hexagonal vanadium disilicide by DFT (r2SCAN) -> EFG V<sub>zz</sub> (V) -2.54 ×10²¹ V/m², asymmetry parameter of the electric field gradient at V 0.16, V quadrupolar coupling constant C<sub>Q</sub> (absolute value) 3.19 MHz, highest-frequency V NQR line 0.682 MHz, EFG V<sub>zz</sub> (Si) -1.93 ×10²¹ V/m², asymmetry parameter of the electric field gradient at Si 0.32
Ba<sub>3</sub>ZnIn (space group Cmcm) by r²SCAN+rVV10 -> ⟨V<sub>Bader</sub>⟩(Ba) 38.0 Å3, ⟨V<sub>Bader</sub>⟩(Zn) 41.2 Å3, ⟨V<sub>Bader</sub>⟩(In) 50.5 Å3
C<sub>4</sub>H<sub>14</sub>F<sub>2</sub>N<sub>2</sub>O<sub>10</sub>P<sub>2</sub>U<sub>2</sub> (space group P-1) by r²SCAN+rVV10 -> ⟨V<sub>Bader</sub>⟩(F) 13.4 Å3
Ba<sub>2</sub>LaFe<sub>2</sub>O<sub>7</sub> (space group I4/mmm) by r²SCAN+U -> logarithmic derivative of the magnetic moment with respect to volume 0.06, incompressibility K 131 GPa
Sr<sub>3</sub>MgPt<sub>8</sub> (space group R3m) by DFT (r2SCAN) -> G-modulus 53.7 GPa, Young's modulus of elasticity 143 GPa, Poisson ratio (ν) 0.33, ρ 13.3 g/cm^3, incompressibility K 139 GPa, universal anisotropic index 0.12
Cs<sub>2</sub>IrBr<sub>6</sub> (space group Fm-3m) by r²SCAN+rVV10 -> average volume per atom 33 A^3/atom
rubidium difluorophosphate (space group Pnma) by DFT (r2SCAN) -> EFG V<sub>zz</sub> (Rb) 2.27 ×10²¹ V/m², asymmetry parameter of the electric field gradient at Rb 0.16, Rb quadrupolar coupling constant C<sub>Q</sub> (absolute value) 7.33 MHz, highest-frequency Rb NQR line 3.68 MHz, EFG V<sub>zz</sub> (P) -10.4 ×10²¹ V/m², asymmetry parameter of the electric field gradient at P 0.47
FeIr (space group Cm) by DFT (r2SCAN) -> ρλ along the worst axis 40.0 ×10⁻¹⁶ Ω m²
CaLaPd5Ga2 (space group P4/mmm) by DFT (r2SCAN) -> average Bader charge of Ca 1.47 e, average Bader charge of La 1.48 e, average Bader charge of Pd -0.62 e, average Bader charge of Ga 0.08 e
Sr<sub>8</sub>N<sub>4</sub>S (space group F-43m) by r²SCAN+rVV10 -> E(VB) − E(VB−1) 1.10 eV
Ba<sub>2</sub>RhIr (space group Amm2) by DFT (r2SCAN) -> ΔE<sub>f</sub> -0.2 eV atom⁻¹
CsSrFe2Br8 (space group P-1, triclinic) by r²SCAN+U+rVV10 -> occupation n_5p per Cs atom 6.0, occupied Cs 5p band center relative to the valence band maximum -7.62 eV, occupation n_3d per Fe atom 6.1, occupied Fe 3d band center relative to the valence band maximum -5.17 eV, occupation n_4p per Br atom 5.6, occupied Br 4p band center relative to the valence band maximum -2.42 eV